hexagonal Sc₄GaC₂Bi (P6̄m2), neutral scandium vacancy (site 1 of 2), relative to the pure elements, supercell of 32 atoms
functional: MS-B86bl
remark: doubtful: it includes the strain energy of another functional's geometry
formation enthalpy: 4.77 eV

monoclinic Ca₃Ag₈Ga (Cm), neutral gallium antisite on the calcium site (next to 12 Ag and 4 Ca), relative to the pure elements, supercell of 36 atoms
functional: PET-OMAD-S (machine-learned potential)
formation enthalpy: 0.78 eV

cubic V₃Cr₅ (Im3̄m), neutral vanadium antisite on the chromium site (next to 2 Cr and 6 V), supercell of 32 atoms, under chromium-rich conditions
functional: r2SCAN meta-GGA
formation enthalpy: -0.33 eV

rhombohedral Cd₃ZnSe₃Te (R3m), neutral tellurium vacancy, relative to the pure elements, supercell of 32 atoms
functional: GGA-PBEsol
formation enthalpy: 2.16 eV

monoclinic InAl₇N₈ (Pm), neutral nitrogen vacancy (site 3 of 8), relative to the pure elements, supercell of 32 atoms
functional: HSE06 hybrid DFT
remark: doubtful: it includes the strain energy of another functional's geometry
formation enthalpy: 4.42 eV

hexagonal Hf₃B₂Bi (P6₃/mmc), neutral boron vacancy, relative to the pure elements, supercell of 36 atoms
functional: r2SCAN meta-GGA
formation enthalpy: 1.68 eV

tetragonal YPdZnGe₂ (I4̄m2), neutral germanium antisite on the palladium site, relative to the pure elements, supercell of 25 atoms
functional: r2SCAN-L
remark: doubtful: it includes the strain energy of another functional's geometry
formation enthalpy: 3.06 eV

monoclinic SrCrF₅ (C2/c), neutral fluorine vacancy (site 1 of 3), relative to the pure elements, supercell of 28 atoms
functional: r2SCAN+rVV10
formation enthalpy: 5.62 eV

orthorhombic Au₁₃Cu₃ (Amm2), neutral gold vacancy (site 6 of 7), supercell of 32 atoms, under copper-rich conditions
functional: vdW-DF3-opt2
remark: doubtful: it includes the strain energy of another functional's geometry
formation enthalpy: 0.74 eV

orthorhombic Ni₃CuAl₄ (Pmmm), neutral nickel antisite on the copper site, relative to the pure elements, supercell of 32 atoms
functional: r2SCAN meta-GGA
formation enthalpy: -0.86 eV

Ba3SiO (Imma), neutral O vacancy, 30-atom cell, from the pure elements
functional: r2SCAN meta-GGA
formation enthalpy: 6.60 eV

In2GaAl3P6 (C2), neutral Al-on-In antisite (site 1 of 2), 36-atom cell, from the pure elements
functional: r2SCAN+D3(BJ)-ATM
formation enthalpy: -0.76 eV

triclinic GaAl₆P₃As₄ (P1̄), neutral aluminum vacancy (next to 3 As and 3 P), relative to the pure elements, supercell of 28 atoms
functional: WC
remark: doubtful: it includes the strain energy of another functional's geometry
formation enthalpy: 1.84 eV

MgB2S4 (I4/m), neutral Mg vacancy, 56-atom cell, from the pure elements
functional: r2SCAN+D3(BJ)-ATM
formation enthalpy: 4.82 eV

monoclinic Hf₃TaS₂Se₆ (P2/m), neutral hafnium vacancy (next to 4 S and 2 Se), relative to the pure elements, supercell of 36 atoms
functional: HSE06+D3(BJ)
remark: doubtful: it includes the strain energy of another functional's geometry
formation enthalpy: 6.59 eV

LaNi2Al3 (P6/mmm), neutral Ni-on-Al antisite, 36-atom cell, from the pure elements
functional: DFT-LDA
remark: doubtful: it includes the strain energy of another functional's geometry
formation enthalpy: 0.85 eV